Relaxed structures from a DFT study of interstitial O near the interface of SiO2 on Si(001) (model 2)

They can include metastable forms and reference structures, such as a clean host or a free molecule. Learned potentials proposed many of the starting structures, and made any amorphous part.

A periodic cell (H6O85Si167, charge -1, net moment 1 μB), relaxed in HSE06:
258
Lattice="12.1738 0 0 0 12.1738 0 0.0833 -0.0539 29.9199" pbc="T T T"
H 12.111 8.137 0.085
Si 9.077 6.912 0.287
Si 6.99 10.727 0.459
O 7.896 7.99 0.593
Si 4.099 5.237 0.686
Si 0.904 0.38 0.814
Si 10.014 3.02 1.083
O 3.9 6.786 1.095
Si 11.164 7.736 1.136
H 3.506 1.193 1.225
Si 12.169 4.093 1.206
O 8.499 5.683 1.162
O 2.021 11.41 1.165
Si 4.897 1.718 1.252
Si 10.884 11.619 1.263
Si 7.32 8.851 1.886
O 2.972 9.079 1.913
Si 6.155 0.008 2.193
Si 1.109 2.324 2.281
Si 8.717 4.565 2.319
Si 4.725 3.73 2.38
Si 3.547 7.639 2.435
Si 9.909 1.147 2.475
Si 12.045 6.038 2.494
Si 10.991 9.645 2.488
Si 2.506 10.549 2.463
Si 5.607 7.99 3.498
Si 7.921 0.634 3.628
Si 6.714 4.227 3.578
Si 9.017 9.165 3.61
Si 4.361 11.474 3.608
Si 2.938 2.981 3.676
Si 1.796 6.652 3.716
Si 0.634 10.207 3.842
Si 11.637 1.798 3.868
Si 10.285 5.42 3.871
Si 6.125 6.111 4.901
Si 3.672 1.14 4.967
Si 7.297 2.434 5.009
Si 9.631 7.334 5.047
Si 4.943 9.694 5.013
Si 8.489 10.971 5.012
Si 2.39 4.813 5.057
Si 0.043 12.095 5.128
Si 10.982 3.621 5.187
Si 1.22 8.41 5.174
Si 4.288 5.463 6.311
Si 1.892 0.547 6.414
Si 5.473 1.803 6.358
Si 9.106 3.008 6.433
Si 7.851 6.687 6.408
Si 11.495 7.872 6.433
Si 3.106 9.075 6.401
Si 6.702 10.345 6.404
Si 10.33 11.522 6.399
Si 0.624 4.25 6.502
Si 6.09 -0.009 7.743
Si 4.882 3.643 7.716
Si 3.678 7.255 7.746
Si 9.737 1.172 7.765
Si 1.258 2.379 7.777
Si 8.499 4.856 7.764
Si 12.14 6.076 7.819
Si 7.277 8.518 7.767
Si 10.936 9.715 7.78
Si 2.482 10.903 7.768
Si 7.918 0.569 9.111
Si 11.585 1.763 9.115
Si 3.072 3.025 9.119
Si 6.687 4.236 9.124
Si 1.83 6.706 9.12
Si 5.463 7.905 9.13
Si 9.106 9.109 9.123
Si 0.621 10.32 9.11
Si 4.287 11.556 9.12
Si 10.316 5.449 9.153
Si 3.671 1.191 10.491
Si 7.29 2.377 10.462
Si 10.945 3.587 10.457
Si 2.443 4.866 10.452
Si 6.101 6.089 10.471
Si 9.726 7.308 10.487
Si 1.225 8.527 10.504
Si 4.867 9.745 10.488
Si 8.526 10.935 10.489
Si 12.197 12.122 10.507
Si 9.12 2.95 11.805
Si 0.601 4.244 11.779
Si 4.274 5.478 11.809
Si 7.91 6.723 11.848
Si 11.544 7.934 11.85
Si 6.692 10.363 11.836
Si 1.86 0.559 11.87
Si 5.487 1.782 11.863
Si 3.043 9.181 11.864
Si 10.365 11.495 11.864
Si 1.25 2.438 13.128
Si 8.505 4.815 13.081
Si 12.126 6.065 13.12
Si 3.691 7.331 13.133
Si 9.716 1.128 13.201
Si 4.906 3.653 13.163
Si 7.351 8.599 13.21
Si 10.983 9.719 13.319
Si 2.433 10.943 13.346
Si 6.032 12.12 13.26
Si 11.602 1.79 14.438
Si 1.803 6.737 14.366
Si 3.082 3.041 14.483
Si 6.743 4.261 14.513
Si 10.277 5.417 14.451
Si 5.517 7.965 14.502
Si 7.875 0.511 14.584
Si 9.133 9.168 14.692
Si 0.603 10.35 14.763
Si 4.265 11.503 14.751
Si 2.549 4.985 15.675
Si 7.4 2.434 15.832
Si 10.978 3.593 15.767
Si 6.359 6.205 15.791
Si 9.405 7.11 15.844
Si 12.157 0.153 16.013
Si 3.66 1.296 15.952
Si 1.165 8.347 15.959
Si 4.862 9.572 16.114
Si 8.487 10.987 16.147
O 7.874 6.649 16.402
Si 0.618 4.483 16.936
Si 4.233 6.045 17.002
Si 11.486 7.289 17.103
Si 10.102 0.277 17.229
Si 5.563 2 17.182
Si 9.348 2.6 17.165
Si 1.793 0.938 17.349
Si 3.21 8.223 17.289
Si 6.746 9.984 17.539
O 12.115 5.852 17.56
O 5.341 3.366 18.034
O 5.987 0.864 18.247
H 2.178 11.983 18.229
Si 1.483 3.037 18.524
O 11.336 8.078 18.5
O 9.115 3.37 18.614
Si 4.306 4.43 18.678
O 2.982 8.5 18.891
O 2.931 3.63 18.998
Si 6.017 11.63 19.025
O 9.973 10.18 19.161
O 8.848 7.888 19.405
Si 7.298 8.435 19.352
Si 10.513 11.684 19.392
O 6.263 7.175 19.475
Si 10.271 8.654 19.544
O 4.548 11.376 19.65
O 0.543 3.022 19.837
O 12.086 11.767 19.817
O 4.92 4.974 20.066
Si 8.915 3.223 20.224
O 7.097 11.722 20.224
O 7.91 1.999 20.507
Si 2.943 8.33 20.511
O 9.661 0.088 20.637
Si 5.414 6.402 20.642
H 7.086 9.253 20.563
O 2.35 0.041 20.806
O 10.344 2.887 20.884
Si 8.135 0.484 21.026
O 8.285 4.523 20.954
O 4.09 7.277 20.98
O 1.455 7.886 20.965
O 11.002 8.642 20.966
Si 3.676 11.283 21.012
Si 0.772 -0.036 21.158
Si 11.912 2.789 21.212
O 3.23 9.749 21.194
O 0.201 1.346 21.759
Si 12.213 7.912 21.756
O 6.377 6.053 21.898
O 11.707 6.388 21.887
O 0.609 10.985 22.24
Si 7.391 4.837 22.291
O 4.563 11.736 22.258
O 12.227 3.863 22.351
H 7.946 0.348 22.467
O 6.582 3.505 22.721
Si 12.013 5.301 23.029
O 0.131 8.668 23.188
O 8.335 5.235 23.547
Si 12.2 10.252 23.542
O 4.933 1.673 23.635
O 1.216 5.756 23.715
Si 4.643 0.084 23.798
O 10.688 10.763 23.755
Si 6.093 2.696 24.043
O 5.598 9.534 24.038
O 10.861 5.34 24.151
O 3.163 11.984 24.425
O 8.141 10.748 24.602
Si 9.436 4.806 24.663
O 5.796 11.7 24.733
O 7.341 1.947 24.758
O 9.583 3.197 24.773
O 0.947 10.597 24.825
O 5.818 6.328 25.046
Si 9.641 11.104 24.953
O 5.45 3.757 25.064
O 3.318 5.387 25.094
Si 6.644 10.256 25.116
O 9.656 0.555 25.185
Si 1.72 5.434 25.201
Si 8.821 1.919 25.412
O 7.146 8.631 25.361
Si 4.834 5.152 25.535
Si 2.377 11.041 25.46
O 1.101 3.983 25.605
O 3.218 9.73 25.856
O 9.099 5.44 26.122
Si 6.25 7.535 26.056
O 1.211 6.62 26.179
O 10.229 10.196 26.175
O 2.94 2.414 26.64
O 0.453 1.604 26.834
Si 1.425 2.922 26.788
O 4.866 7.97 26.774
O 6.521 10.525 26.83
O 2.124 11.792 26.868
O 8.728 2.181 27.005
H 3.677 2.642 27.215
O 4.842 5.146 27.153
O 7.191 6.959 27.245
Si 3.719 8.993 27.203
Si 8.277 5.815 27.467
O 12.012 8.545 27.466
Si 11.085 9.902 27.5
Si 0.873 0.247 27.648
Si 1.069 7.452 27.556
O 11.955 11.243 27.78
O 7.391 4.525 27.939
O 2.442 8.248 27.87
O 5.328 2.867 28.137
O 1.152 3.731 28.147
Si 5.8 4.424 28.21
Si 5.777 10.832 28.212
O 5.405 0.249 28.274
O 4.369 10.011 28.295
O 9.297 0.165 28.53
Si 8.817 1.708 28.524
O 0.893 6.311 28.723
O 9.253 6.339 28.663
O 10 9.794 28.727
Si 5.793 1.603 29.049
O 1.225 0.709 29.169
O 7.389 1.741 29.273
Si 1.29 4.829 29.294
O 9.773 2.673 29.409
Si 9.373 11.073 29.567
O 5.486 5.071 29.652
O 2.843 4.763 29.799

A periodic cell (H6O85Si167, charge -2), relaxed in HSE06:
258
Lattice="12.1738 0 0 0 12.1738 0 0.0833 -0.0539 29.9199" pbc="T T T"
H 12.099 8.105 0.095
Si 9.072 6.942 0.368
Si 7.024 10.722 0.47
Si 4.086 5.193 0.709
O 7.88 8.007 0.662
Si 0.949 0.376 0.83
Si 9.983 3.018 1.121
O 3.978 6.76 1.115
H 3.501 1.167 1.229
Si 4.887 1.704 1.181
Si 12.154 4.072 1.162
O 8.496 5.711 1.243
Si 11.171 7.734 1.175
O 2.034 11.381 1.198
Si 10.913 11.624 1.273
Si 7.323 8.875 1.946
O 2.984 9.049 1.931
Si 6.145 0.013 2.17
Si 1.103 2.322 2.285
Si 4.712 3.68 2.387
Si 8.708 4.562 2.366
Si 3.574 7.608 2.439
Si 9.91 1.133 2.495
Si 12.052 6.004 2.489
Si 11.009 9.652 2.508
Si 2.52 10.518 2.489
Si 5.611 7.984 3.533
Si 7.911 0.613 3.627
Si 6.694 4.199 3.592
Si 9.038 9.162 3.64
Si 4.374 11.459 3.613
Si 2.934 2.946 3.69
Si 1.806 6.619 3.709
Si 11.641 1.784 3.879
Si 10.301 5.4 3.892
Si 0.646 10.191 3.868
Si 6.119 6.088 4.915
Si 3.664 1.111 4.981
Si 7.291 2.41 5.018
Si 4.939 9.684 5.034
Si 8.484 10.963 5.029
Si 2.393 4.787 5.064
Si 9.641 7.316 5.062
Si 0.046 12.082 5.142
Si 10.984 3.599 5.207
Si 1.224 8.375 5.177
Si 4.282 5.443 6.324
Si 1.889 0.525 6.434
Si 5.466 1.78 6.368
Si 9.1 2.986 6.444
Si 7.852 6.664 6.414
Si 11.499 7.852 6.446
Si 3.098 9.056 6.412
Si 6.7 10.328 6.421
Si 10.328 11.511 6.41
Si 0.627 4.231 6.515
Si 4.873 3.621 7.726
Si 9.731 1.154 7.779
Si 1.253 2.359 7.792
Si 8.492 4.834 7.774
Si 12.134 6.054 7.831
Si 3.668 7.235 7.756
Si 7.269 8.493 7.775
Si 10.931 9.698 7.785
Si 2.469 10.878 7.784
Si 6.081 12.146 7.757
Si 7.909 0.549 9.121
Si 11.577 1.745 9.129
Si 3.063 3.004 9.132
Si 6.676 4.216 9.133
Si 1.82 6.688 9.132
Si 5.452 7.882 9.138
Si 9.098 9.088 9.125
Si 0.608 10.301 9.124
Si 4.276 11.533 9.131
Si 10.308 5.427 9.163
Si 3.657 1.167 10.501
Si 7.277 2.357 10.47
Si 10.934 3.567 10.472
Si 2.427 4.845 10.461
Si 6.083 6.067 10.482
Si 9.714 7.288 10.491
Si 1.209 8.507 10.517
Si 4.852 9.719 10.496
Si 8.51 10.909 10.495
Si 12.181 12.101 10.519
Si 9.104 2.93 11.815
Si 0.59 4.224 11.794
Si 4.252 5.458 11.82
Si 7.896 6.707 11.848
Si 6.675 10.337 11.842
Si 1.845 0.536 11.88
Si 5.473 1.76 11.868
Si 11.526 7.914 11.859
Si 3.026 9.162 11.875
Si 10.345 11.47 11.872
Si 1.236 2.413 13.139
Si 8.486 4.803 13.08
Si 12.105 6.046 13.13
Si 3.663 7.311 13.147
Si 9.687 1.101 13.206
Si 4.883 3.629 13.165
Si 7.332 8.574 13.217
Si 10.959 9.695 13.33
Si 6.008 12.094 13.262
Si 2.41 10.92 13.359
Si 11.578 1.76 14.433
Si 1.773 6.724 14.386
Si 3.071 3.009 14.498
Si 6.718 4.256 14.502
Si 10.253 5.4 14.456
Si 5.495 7.941 14.505
Si 7.842 0.484 14.589
Si 9.107 9.148 14.706
Si 0.577 10.322 14.774
Si 4.242 11.487 14.76
Si 2.53 4.96 15.671
Si 7.361 2.426 15.806
Si 10.944 3.561 15.751
Si 6.327 6.184 15.803
Si 9.377 7.089 15.857
Si 12.126 0.127 16.011
Si 3.642 1.27 15.987
Si 1.126 8.327 15.993
Si 4.836 9.55 16.106
Si 8.455 10.965 16.162
O 7.846 6.626 16.408
Si 0.596 4.431 16.907
Si 4.196 6.02 17.015
Si 9.305 2.562 17.133
Si 11.447 7.241 17.139
Si 10.075 0.26 17.23
Si 5.558 1.995 17.203
Si 3.189 8.219 17.296
Si 1.754 0.901 17.361
O 12.096 5.799 17.524
Si 6.702 9.957 17.546
O 5.292 3.33 18.092
O 6.104 0.856 18.21
H 2.127 11.924 18.219
Si 1.414 3.002 18.527
O 9.027 3.303 18.571
O 11.279 7.917 18.588
Si 4.236 4.403 18.696
O 2.99 8.567 18.885
O 2.863 3.593 18.994
O 10.053 10.145 19.025
Si 6.009 11.634 19.013
O 6.209 7.131 19.439
Si 7.222 8.41 19.372
Si 10.522 11.65 19.388
O 8.79 7.94 19.479
Si 10.246 8.646 19.567
O 4.514 11.537 19.619
O 0.426 3.027 19.8
O 12.08 11.762 19.851
O 4.776 5.001 20.083
Si 8.782 3.157 20.179
O 7.074 11.61 20.229
O 7.874 1.859 20.463
Si 2.948 8.434 20.513
Si 5.35 6.406 20.645
H 6.927 9.206 20.58
O 9.636 12.127 20.65
O 2.324 0.155 20.788
O 7.959 4.391 20.783
O 10.224 2.904 20.852
Si 8.116 0.377 21.032
O 4.075 7.362 20.983
O 1.447 8.061 20.965
O 10.978 8.752 20.983
Si 3.662 11.418 20.993
Si 0.753 0.036 21.182
Si 11.793 2.842 21.195
O 3.292 9.86 21.169
O 0.114 1.402 21.745
O 11.749 6.479 21.825
Si 12.202 8.012 21.761
O 6.312 6.046 21.878
Si 7.24 4.725 22.239
O 4.55 11.896 22.236
O 12.106 3.947 22.288
O 0.711 11.081 22.303
H 7.925 0.256 22.473
O 6.295 3.52 22.77
Si 11.959 5.389 23.006
O 0.11 8.765 23.194
O 8.41 4.906 23.271
O 1.217 5.751 23.644
Si 0.087 10.341 23.587
Si 4.673 0.039 23.831
O 10.793 10.973 23.795
O 5.022 1.585 23.992
O 10.846 5.545 24.114
Si 5.978 2.887 24.258
O 5.746 11.212 24.51
O 3.218 11.913 24.471
Si 9.331 5.213 24.647
O 8.649 6.852 24.603
O 8.299 10.862 24.694
O 9.609 3.47 24.815
O 7.333 2.189 24.87
O 6.111 6.233 24.892
O 1.005 10.583 24.893
O 6.782 8.798 24.966
Si 9.788 11.361 25.009
Si 1.739 5.479 25.137
O 3.324 5.539 25.055
O 9.682 0.795 25.159
O 5.239 3.935 25.204
Si 7.279 7.287 25.298
Si 6.888 10.365 25.277
Si 8.865 2.216 25.421
Si 2.468 10.945 25.511
O 1.196 3.993 25.556
Si 4.8 5.706 25.723
O 3.332 9.62 25.749
O 1.128 6.626 26.118
H 3.771 2.953 26.154
O 10.355 10.426 26.217
O 4.485 7.367 26.346
O 9.315 5.291 26.35
O 3.076 2.424 26.579
Si 1.559 2.924 26.713
O 0.655 1.552 26.829
O 7.512 7.157 26.926
O 6.817 10.637 26.895
O 2.27 11.673 26.943
Si 3.783 8.624 26.964
O 8.752 2.26 27.053
O 4.827 5.182 27.277
O 12.005 8.559 27.447
Si 8.385 5.908 27.481
Si 1.048 7.441 27.502
Si 11.167 9.96 27.523
Si 1.036 0.218 27.686
O 2.418 8.245 27.796
O 12.1 11.235 27.887
O 7.381 4.741 28.021
O 4.692 9.563 27.999
O 5.54 2.8 28.052
O 1.258 3.708 28.095
Si 5.825 4.395 28.209
Si 5.846 10.682 28.206
O 5.311 0.069 28.296
O 9.438 0.186 28.518
Si 8.819 1.685 28.519
O 0.874 6.295 28.677
O 10.05 9.817 28.72
O 9.263 6.448 28.751
Si 5.784 1.491 28.953
O 1.352 0.72 29.207
O 7.384 1.466 29.237
Si 1.286 4.815 29.235
O 9.661 2.685 29.48
Si 9.425 11.094 29.552
O 5.467 4.88 29.722
O 2.787 4.796 29.876

A periodic cell (H6O85Si167, charge -2), relaxed in HSE06:
258
Lattice="12.1738 0 0 0 12.1738 0 0.0833 -0.0539 29.9199" pbc="T T T"
H 12.094 8.154 0.075
Si 8.999 6.932 0.184
Si 7.01 10.736 0.545
Si 4.077 5.253 0.637
O 7.804 7.906 0.716
Si 0.92 0.404 0.846
O 8.59 5.562 0.949
Si 10.037 3.002 1.126
O 3.872 6.795 1.083
Si 11.106 7.74 1.084
H 3.521 1.226 1.188
Si 4.91 1.755 1.223
Si 12.165 4.103 1.231
O 2.034 11.43 1.192
Si 10.899 11.634 1.294
O 2.981 9.097 1.917
Si 7.295 8.846 1.963
Si 6.148 0.05 2.217
Si 1.114 2.344 2.305
Si 4.73 3.765 2.35
Si 8.72 4.593 2.252
Si 3.532 7.643 2.428
Si 9.918 1.143 2.516
Si 12.021 6.074 2.472
Si 10.982 9.635 2.478
Si 2.508 10.559 2.483
Si 6.72 4.271 3.541
Si 5.577 8.002 3.528
Si 9.021 9.185 3.636
Si 4.358 11.496 3.625
Si 7.921 0.654 3.651
Si 2.955 3.007 3.668
Si 1.775 6.672 3.705
Si 10.259 5.458 3.84
Si 0.623 10.208 3.842
Si 11.646 1.814 3.893
Si 6.122 6.122 4.906
Si 3.676 1.167 4.972
Si 7.301 2.477 4.996
Si 2.385 4.833 5.047
Si 4.935 9.715 5.031
Si 8.489 10.99 5.031
Si 9.63 7.349 5.059
Si 0.047 12.101 5.136
Si 10.967 3.655 5.171
Si 1.218 8.421 5.179
Si 4.284 5.473 6.309
Si 1.897 0.559 6.416
Si 5.484 1.825 6.353
Si 9.108 3.029 6.433
Si 7.85 6.696 6.414
Si 11.497 7.881 6.441
Si 3.101 9.088 6.41
Si 6.705 10.352 6.415
Si 10.336 11.534 6.411
Si 0.617 4.268 6.491
Si 6.099 0.007 7.74
Si 4.882 3.655 7.717
Si 3.68 7.264 7.748
Si 9.742 1.189 7.766
Si 1.254 2.393 7.77
Si 8.501 4.867 7.771
Si 12.144 6.086 7.823
Si 7.279 8.523 7.776
Si 10.94 9.723 7.787
Si 2.486 10.917 7.774
Si 7.927 0.574 9.112
Si 11.592 1.771 9.118
Si 3.072 3.03 9.115
Si 6.69 4.24 9.128
Si 1.836 6.712 9.123
Si 5.465 7.906 9.134
Si 9.112 9.11 9.129
Si 0.628 10.328 9.114
Si 4.299 11.562 9.118
Si 10.322 5.455 9.159
Si 3.679 1.194 10.486
Si 7.297 2.378 10.464
Si 10.954 3.592 10.462
Si 2.45 4.87 10.451
Si 6.108 6.091 10.476
Si 9.737 7.311 10.496
Si 1.236 8.535 10.508
Si 4.874 9.747 10.488
Si 8.533 10.935 10.492
Si 0.032 12.126 10.51
Si 9.129 2.946 11.808
Si 0.614 4.243 11.781
Si 4.28 5.477 11.81
Si 6.698 10.354 11.837
Si 1.878 0.551 11.869
Si 5.494 1.776 11.862
Si 7.92 6.722 11.854
Si 11.56 7.938 11.855
Si 3.055 9.183 11.871
Si 10.376 11.488 11.866
Si 1.269 2.429 13.119
Si 8.518 4.811 13.082
Si 12.15 6.068 13.121
Si 3.706 7.331 13.139
Si 9.72 1.116 13.2
Si 4.914 3.649 13.156
Si 7.362 8.595 13.218
Si 10.999 9.717 13.331
Si 6.031 12.106 13.259
Si 2.448 10.939 13.36
Si 11.624 1.763 14.417
Si 10.302 5.413 14.44
Si 1.828 6.73 14.38
Si 3.098 3.028 14.48
Si 6.75 4.251 14.504
Si 5.532 7.955 14.513
Si 7.875 0.484 14.576
Si 9.145 9.165 14.701
Si 0.621 10.34 14.78
Si 4.279 11.492 14.774
Si 11.014 3.573 15.721
Si 2.587 4.971 15.677
Si 7.394 2.41 15.803
Si 6.378 6.188 15.795
Si 9.428 7.101 15.843
Si 12.165 0.147 16.021
Si 3.668 1.295 15.966
Si 1.195 8.334 15.981
Si 4.889 9.55 16.142
Si 8.493 10.979 16.162
O 7.898 6.635 16.387
Si 0.652 4.445 16.915
Si 4.274 6.005 17.024
Si 9.357 2.61 17.088
Si 11.511 7.259 17.104
Si 10.102 0.293 17.224
Si 5.58 1.984 17.197
Si 3.25 8.177 17.319
Si 1.797 0.937 17.366
O 12.135 5.812 17.509
Si 6.779 9.94 17.576
O 5.384 3.334 18.073
O 5.973 0.792 18.206
H 2.185 11.957 18.213
O 9.099 3.453 18.455
O 11.388 7.99 18.527
Si 1.501 3.045 18.552
Si 4.359 4.408 18.73
O 3.037 8.405 18.926
O 2.968 3.61 18.988
O 10.073 10.153 19.039
Si 6 11.589 19.04
Si 7.356 8.38 19.4
Si 10.518 11.67 19.38
O 6.344 7.114 19.495
O 8.925 7.906 19.48
Si 10.357 8.659 19.551
O 4.511 11.35 19.633
O 12.083 11.779 19.82
O 0.565 3.1 19.852
Si 8.83 3.27 20.073
O 4.926 4.967 20.115
O 7.943 1.911 20.2
O 7.029 11.69 20.28
Si 3.023 8.243 20.556
H 7.104 9.224 20.586
O 9.621 12.126 20.64
O 10.292 2.842 20.654
O 8.015 4.478 20.68
Si 5.562 6.333 20.732
O 2.329 0.044 20.805
Si 8.124 0.509 20.947
O 11.155 8.761 20.934
O 4.238 7.283 21.042
O 1.543 7.774 21.021
Si 3.629 11.25 20.987
Si 0.743 0.021 21.163
Si 11.807 2.85 21.162
O 3.204 9.715 21.184
O 0.151 1.409 21.709
Si 0.099 7.912 21.763
O 6.538 6.011 21.949
O 11.612 6.462 21.877
O 12.049 3.905 22.321
O 0.603 11.085 22.296
O 4.515 11.659 22.257
H 7.947 0.533 22.398
Si 7.692 4.794 22.411
O 6.803 3.368 22.666
O 9.336 4.657 22.675
Si 11.782 5.337 23.031
O 0.214 8.707 23.179
O 5.106 1.568 23.63
Si 0.069 10.271 23.563
O 1.078 5.713 23.664
Si 4.658 0.045 23.764
O 10.722 10.751 23.835
Si 6.208 2.711 23.996
O 7.722 5.25 24.117
O 10.847 5.513 24.315
Si 9.313 4.841 24.428
O 3.219 12.015 24.492
O 5.746 11.397 24.617
O 9.611 3.215 24.787
O 1.01 10.591 24.847
O 8.224 10.618 24.814
O 7.324 1.937 24.905
O 5.35 3.755 24.888
O 5.349 6.461 24.873
O 6.319 8.878 24.972
O 3.113 5.146 25.065
Si 1.53 5.367 25.15
Si 9.726 11.138 25.051
O 9.636 0.567 25.232
Si 8.856 1.998 25.444
Si 4.668 5.099 25.389
Si 6.734 10.38 25.358
Si 2.421 11.049 25.5
O 0.883 3.945 25.635
Si 5.989 7.568 25.843
O 3.32 9.759 25.886
O 9.247 5.396 26.113
O 1.194 6.599 26.171
O 10.318 10.254 26.272
O 2.801 2.351 26.648
O 7.283 7.127 26.682
Si 1.29 2.898 26.785
O 0.38 1.534 26.882
O 4.847 7.93 26.946
O 2.133 11.767 26.917
H 3.57 2.8 27.003
O 4.769 5.114 27.017
O 6.645 10.544 26.995
O 8.781 2.205 27.057
Si 8.275 5.954 27.206
Si 3.71 8.999 27.268
Si 1.05 7.422 27.543
O 11.986 8.505 27.51
Si 11.12 9.883 27.6
Si 0.89 0.224 27.711
O 7.315 4.766 27.819
O 2.388 8.29 27.872
O 12.024 11.184 27.944
O 5.41 2.902 28.079
Si 5.769 4.495 28.095
O 1.084 3.696 28.169
O 5.455 0.271 28.304
O 4.383 10.039 28.34
Si 5.794 10.851 28.353
O 9.055 6.611 28.519
O 9.285 0.15 28.558
Si 8.854 1.714 28.552
O 0.894 6.297 28.728
O 9.997 9.783 28.797
Si 5.837 1.667 29.027
O 1.264 0.739 29.211
O 7.426 1.777 29.311
Si 1.256 4.807 29.291
O 9.832 2.632 29.459
O 5.412 5.124 29.545
Si 9.383 11.084 29.612
O 2.807 4.742 29.805
